{"compound": "the reaction Rh(CH2CHCHCH2)(Cp)* → Rh(CH2CHCHCH)(Cp)* + H* on Rh(111) precovered with 7.6 CO per nm²", "system": "1.57 nm² cell", "method": "r2SCAN+rVV10//rev-vdW-DF2", "remark": "the same calculation in rev-vdW-DF2 missed its lab check on clean surfaces' barriers; only an estimate, as no saddle converged; the slab's lower magnetic state isn't used; it binds differently on the clean surface", "change in transition-state energy from the clean surface, with both energies relative to the gas [eV]": 0.59}